TlGaO₂ (space group P4₁2₁2, tetragonal) / r²SCANh / formation energy from the elements -1.55 eV atom⁻¹
Y₂Ni₂Si₂I (space group I4/mmm, tetragonal) / r²SCAN+rVV10 / formation energy from the elements -0.84 eV atom⁻¹